bare C54-TiSi2(001), reaction C2H5O* + H2 → EtOH + H* at a full inhibitor layer of ethanol (bound by EtOH → C2H5O* + H*; 5.1 per nm²), 1.57 nm² cell; RPBE//r2SCAN+rVV10 (remark: r2SCAN+rVV10 missed its lab check on layers' densities and losses; the reference surface relaxed to a lower form; the slab has a lower form; the surface rearranged as it relaxed); reaction barrier from the adsorbed state 0.89 eV; E$_{TS}$ − E(separated reactants) 0.93 eV
amorphous Al2O3 with 7.2 OH per nm², carrying the product of O-H* + Ru(EtCp)(NC4H4) → O-Ru(EtCp)* + pyrrole, reaction Ru(EtCp)* + H2 → RuH* + EtCpH, 1.11 nm² cell; ωB97M-V//r2SCAN+rVV10 (remark: not checked against measurements; from a constrained structure, not a true saddle; one patch of a glass that a learned potential made; the precursor's own reaction is doubtful; the reference surface relaxed to a lower form; the slab has a lower form); reaction barrier from the adsorbed state 0.97 eV; E$_{TS}$ − E(separated reactants) 0.67 eV
wz-CoO(0001) with 5.7 bridging OH nm⁻², as a model of the native oxide on cobalt, reaction C4H12NOSi* + H* → C4H13NOSi at a full inhibitor layer of bis(dimethylamino)dimethylsilane (bound by SiMe2(NMe2)2 + H* → SiC4H12N* + C2H7N; 2.8 per nm²), supercell area of 1.40 nm²; rev-vdW-DF2//r2SCAN+rVV10 (remark: r2SCAN+rVV10 missed its lab check on layers' densities and losses; the saddle may be that of another motion; this method nearly closes the oxide's gap); activation energy 1.26 eV
chlorinated monoclinic HfO$_{2}$($\bar{1}$11) surface with 2.3 terminal and 6.9 bridging Cl atoms per nm², reaction Cl* + Hf(NMe2)4 → NMe2* + HfCl(NMe2)3 (Hf(NMe2)4 = tetrakis(dimethylamido)hafnium), supercell area of 1.31 nm²; HSE06-D3(BJ)//r2SCAN+rVV10 (remark: r2SCAN+rVV10 missed its lab check on barriers; a lower path may exist; includes the strain of a crowded layer); reaction barrier from the adsorbed state 1.54 eV; E$_{TS}$ − E(separated reactants) 0.62 eV
GaN(0001) fully covered by OH and H$_{2}$O in a 3:1 ratio, one per top Ga site, reaction O-H* + MoCl5 → O-MoCl4* + HCl, supercell area of 1.05 nm²; rev-vdW-DF2//r2SCAN+rVV10 (remark: r2SCAN+rVV10 missed its lab check on barriers; a higher saddle may lie on the way; a lower, reacted state exists; includes a surface proton's move; other bonds change too; the polar slab has an unscreened field; the slab has a lower form); reaction barrier from the adsorbed state 1.16 eV
bare cubic TaN(100), distorted, reaction SiMe2(NMe2)2 → SiMe2(NMe2)* + NMe2* (SiMe2(NMe2)2 = bis(dimethylamino)dimethylsilane), 1.54 nm² cell; RPBE//r2SCAN+rVV10 (remark: r2SCAN+rVV10 missed its lab check on barriers; a structure isn't fully relaxed; its electronic state is in doubt; the ideal slab's distortion is peculiar to this cell); reaction barrier from the adsorbed state 0.04 eV; E$_{TS}$ − E(separated reactants) 0.40 eV
bare Ru(0001) slab, reaction C2H5S2* → C2H4 + HS* + S* at a full inhibitor layer of 1,2-ethanedithiol (bound by ethanedithiol → C2H5S2* + ½ H2; 3.2 per nm²), supercell area of 1.57 nm²; rev-vdW-DF2//r2SCAN+rVV10 (remark: r2SCAN+rVV10 missed its lab check on layers' densities and losses); activation energy 0.16 eV
bare Cu(100) slab, reaction [C4H9S]* + Ru(EtCp)2 → EtCp* + [C4H9S]Ru(EtCp) (Ru(EtCp)2 = bis(ethylcyclopentadienyl)ruthenium) at a full inhibitor layer of butanethiol (bound by BuSH → C4H9S* + ½ H2; 5.9 per nm²), supercell area of 1.01 nm²; r2SCAN+rVV10 (remark: not checked against measurements; a surface atom is drawn up, over an unknown barrier; an inhibitor lifts off the surface, over an unknown barrier; crowded by its periodic images; from a constrained structure, not a true saddle); reaction barrier from the adsorbed state 5.43 eV
amorphous-like RuO$_{2}$ layer on Ru(0001) with 3.8 surface OH per nm² (modelling Ru's native oxide), reaction O-H* + Zr(NMe2)4 → O-Zr(NMe2)3* + HNMe2 (Zr(NMe2)4 = tetrakis(dimethylamido)zirconium), supercell area of 1.57 nm²; rev-vdW-DF2//r2SCAN+rVV10 (remark: r2SCAN+rVV10 missed its lab check on barriers; includes a change of the surface's moments; includes a rearrangement of the surface; its electronic state is in doubt; one patch of a glass that a learned potential made); reaction barrier from the adsorbed state 0.16 eV
hydroxylated hexagonal La$_{2}$O$_{3}$(0001) (10.0 OH/nm²), reaction [C4H9S]* + Ru(EtCp)2 → EtCp* + [C4H9S]Ru(EtCp) (Ru(EtCp)2 = bis(ethylcyclopentadienyl)ruthenium) at a full inhibitor layer of butanethiol (bound by BuSH + OH* → C4H9S* + H2O; 5.8 per nm²), supercell area of 1.20 nm²; optB88-vdW//r2SCAN+rVV10 (remark: not checked against measurements; crowded by its periodic images; from a constrained structure, not a true saddle; the slab has a lower form; the surface has many forms, and lower ones may exist); reaction barrier from the adsorbed state 10.73 eV
amorphous Si$_{2}$N$_{2}$O functionalized with NH$_{2}$ at 1.7/nm², OH at 3.4/nm² and NH at 3.4/nm², reaction N-H* + Mo(PhEt)2 → N-Mo(PhEt)(PhEt·H)* (Mo(PhEt)2 = bis(ethylbenzene)molybdenum), supercell area of 1.18 nm²; rev-vdW-DF2//r2SCAN+rVV10 (remark: r2SCAN+rVV10 missed its lab check on barriers; a lower path may exist; crowded by its periodic images; its edge-sharing tetrahedra may be unusually reactive; one patch of a glass that a learned potential made; the slab has a lower form); reaction barrier from the adsorbed state 2.22 eV; E$_{TS}$ − E(separated reactants) 1.41 eV
H-terminated Si(100)-(2×1), one H per surface dimer atom, reaction C4H10O3P* + H2O → BuPO3H2 + OH* at a full inhibitor layer of butylphosphonic acid (bound by BuPO3H2 + H* → PC4H10O3* + H2; 5.1 per nm²), supercell area of 1.18 nm²; rev-vdW-DF2//r2SCAN+rVV10 (remark: r2SCAN+rVV10 missed its lab check on layers' densities and losses); reaction barrier from the adsorbed state 0.94 eV; E$_{TS}$ − E(separated reactants) 0.58 eV; E(adsorbed products) − E(separated reactants) -0.65 eV; ΔE, separated reactants → separated products 0.55 eV; by-product desorption energy 1.20 eV
bare WC(0001), ending in W, reaction Hf(NEtMe)4 → C12H31HfN4* + H* (by C-H scission; Hf(NEtMe)4 = tetrakis(ethylmethylamido)hafnium), 0.88 nm² cell; rev-vdW-DF2//r2SCAN+rVV10 (remark: r2SCAN+rVV10 missed its lab check on barriers; a lower, reacted state exists; crowded by its periodic images); reaction barrier from the adsorbed state 0.40 eV
bare TiC(100) slab, reaction Hf(NMe2)4 → Hf(NMe2)3* + NMe2* (Hf(NMe2)4 = tetrakis(dimethylamido)hafnium), supercell area of 1.21 nm²; r2SCAN+rVV10 (remark: this method missed its lab check on barriers; crowded by its periodic images); reaction barrier from the adsorbed state 1.18 eV; E$_{TS}$ − E(separated reactants) -1.48 eV
Si$_{0.5}$Ge$_{0.5}$(100) with Si–Ge dimers each carrying OH on the Si and H on the Ge, the OH alternating sides along the row, reaction Ge-H* + MoCl5 → Ge-MoCl4* + HCl, supercell area of 1.22 nm²; optB88-vdW//r2SCAN+rVV10 (remark: r2SCAN+rVV10 missed its lab check on barriers; a higher saddle may lie on the way; an unconfirmed saddle; one random arrangement of the alloy); reaction barrier from the adsorbed state 0.90 eV; E$_{TS}$ − E(separated reactants) -0.79 eV
bare W(110), reaction Mo(PhEt)2 → C16H19Mo* + H* (by C-H scission; Mo(PhEt)2 = bis(ethylbenzene)molybdenum) at a full inhibitor layer of aniline (bound by aniline → C6H6N* + ½ H2; 2.7 per nm²), less one molecule per cell,, 1.48 nm² cell; rev-vdW-DF2//r2SCAN+rVV10 (remark: not checked against measurements; crowded by its periodic images); reaction barrier from the adsorbed state 0.41 eV
model native oxide of Mo: a-MoO$_{3}$, 4.1 OH nm⁻², reaction [C2H3O2]* + MoCl5 → Cl* + [C2H3O2]MoCl4* at a full inhibitor layer of acetic acid (bound by AcOH + OH* → C2H3O2* + H2O; 4.1 per nm²), less one molecule per cell,, supercell area of 1.46 nm²; optB88-vdW//r2SCAN+rVV10 (remark: not checked against measurements; an unconfirmed saddle; one patch of a glass that a learned potential made; the reference layer relaxed to a lower form); reaction barrier from the adsorbed state 1.34 eV
a-WO$_{3}$ with 4.1 OH/nm² (W native oxide model), reaction Mo(cht)(CO)3 → C10H7MoO3* + H* (by C-H scission; Mo(cht)(CO)3 = tricarbonyl(cycloheptatriene)molybdenum), supercell area of 1.46 nm²; HSE06-D3(BJ)//r2SCAN+rVV10 (remark: r2SCAN+rVV10 missed its lab check on barriers; a higher saddle may lie on the way; an unconfirmed saddle; one patch of a glass that a learned potential made); reaction barrier from the adsorbed state 2.02 eV; E$_{TS}$ − E(separated reactants) 1.18 eV
bare TiN(100), reaction Cu(dmap)2 → Cu(dmap)* + dmap* (Cu(dmap)2 = bis(1-dimethylamino-2-propoxo)copper) at a full inhibitor layer of aniline (bound by aniline → C6H6N* + ½ H2; 4.5 per nm²), 1.78 nm² cell; r2SCAN+rVV10 (remark: not checked against measurements; a surface atom is drawn up, over an unknown barrier; from a constrained structure, not a true saddle; its electronic state is in doubt); reaction barrier from the adsorbed state 4.65 eV
OH- and NH-terminated β-Si$_{3}$N$_{4}$(0001) (6.0 OH/nm², 6.0 NH/nm²), reaction N-H* + Ru(C6H6)(chd) → N-Ru(chd)(C6H6·H)* (Ru(C6H6)(chd) = (benzene)(1,3-cyclohexadiene)ruthenium), supercell area of 1.50 nm²; HSE06-D3(BJ)//r2SCAN+rVV10 (remark: r2SCAN+rVV10 missed its lab check on barriers; a lower path may exist; a structure isn't fully relaxed; other bonds change too; the saddle may be that of another motion; the slab has a lower form); reaction barrier from the adsorbed state 3.12 eV; E$_{TS}$ − E(separated reactants) 2.33 eV
methylated amorphous SiO2 (a model of SiOCH), with 2.8 Si-CH3 and 1.4 OH per nm², carrying the product of O-H* + Mo(MeCp)(CO)2(NO) → O-Mo(CO)2(NO)* + MeCpH, reaction Mo(CO)2(NO)* + H2 → MoH(CO)2(NO)* + H* (with that H on an atom that held the fragment), supercell area of 1.45 nm²; ωB97M-V//r2SCAN+rVV10 (remark: not checked against measurements; one patch of a glass that a learned potential made; the slab may have a lower form); reaction barrier from the adsorbed state 0.96 eV; E$_{TS}$ − E(separated reactants) 0.90 eV; E(adsorbed products) − E(separated reactants) 0.60 eV
4H-SiC(0001) with each outermost Si atom capped by a single OH, reaction O-H* + Ru(dmbd)(CO)3 → O-Ru(CO)3(dmbd·H)* (Ru(dmbd)(CO)3 = tricarbonyl(2,3-dimethylbutadiene)ruthenium), supercell area of 0.98 nm²; optB88-vdW//r2SCAN+rVV10 (remark: r2SCAN+rVV10 missed its lab check on barriers; on the hexagonally stacked one of this polytype's two terraces); reaction barrier from the adsorbed state 2.05 eV; E$_{TS}$ − E(separated reactants) 1.30 eV
amorphous Ta$_{2}$O$_{5}$ with an OH density of 4.7 nm⁻², functionalized through Ru(chd)(CO)$_{3}$ → Ru(chd)(CO)$_{2}$* + CO, chd = cyclohexadiene, reaction Ru(chd)(CO)2* + H2 → Ru(chd)(CO)(H2)* + CO, supercell area of 1.27 nm²; optB88-vdW//r2SCAN+rVV10 (remark: not checked against measurements; one patch of a glass that a learned potential made; the ligand could probably leave far faster unaided; the precursor's own reaction is doubtful; the slab has a lower form); reaction barrier from the adsorbed state 1.67 eV; E$_{TS}$ − E(separated reactants) 1.56 eV
H-terminated Ge(100)-(2×1), one H per surface dimer atom, reaction Ge-H* + PH2(tBu) → Ge-tBu* + PH3 (PH2(tBu) = (tert-butyl)phosphine), supercell area of 1.28 nm²; HSE06-D3(BJ)//r2SCAN+rVV10 (remark: r2SCAN+rVV10 missed its lab check on barriers; from a constrained structure, not a true saddle); reaction barrier from the adsorbed state 2.13 eV; E$_{TS}$ − E(separated reactants) 1.66 eV
bare NiAl(110) slab, reaction [C6H6N]* + Ru(EtCp)2 → EtCp* + [C6H6N]Ru(EtCp) (Ru(EtCp)2 = bis(ethylcyclopentadienyl)ruthenium) at a full inhibitor layer of aniline (bound by aniline → C6H6N* + ½ H2; 4.3 per nm²), less one molecule per cell,, supercell area of 0.92 nm²; rev-vdW-DF2//r2SCAN+rVV10 (remark: not checked against measurements; a higher saddle may lie on the way; a lower path may exist; crowded by its periodic images; from a constrained structure, not a true saddle); reaction barrier from the adsorbed state 4.07 eV